First-principles data

With r²SCAN, we obtain for C substituting for Si at the Σ5 (310)[001] symmetric tilt grain boundary in fluorite CoSi2 (most stable site, one solute atom per 0.89 nm²) a nearest Co neighbour distance from the C solute of 1.89 Å, a nearest Si neighbour distance from the C solute of 2.08 Å, a Bader charge on the C solute atom of -1.28 e and a Voronoi volume of the C solute of 12.5 Å³.